LaScMgZn (P4mm) by r²SCAN -> electric field gradient (EFG) Vzz at zinc nuclei -1.03 ×10²¹ V/m², (Vxx − Vyy)/Vzz at the Zn site 0.00, modulus of the zinc nuclear quadrupole coupling e²Qq/h 3.05 MHz, highest NQR transition frequency for Zn 0.915 MHz
Cs2Pd(CO3)2 (C2/m) by r²SCAN -> electric field gradient (EFG) Vzz at cesium nuclei -3.49 ×10²¹ V/m², (Vxx − Vyy)/Vzz at the Cs site 0.25, modulus of the cesium nuclear quadrupole coupling e²Qq/h 0.290 MHz, highest NQR transition frequency for Cs 0.062 MHz, electric field gradient (EFG) Vzz at carbon nuclei 2.91 ×10²¹ V/m², (Vxx − Vyy)/Vzz at the C site 0.41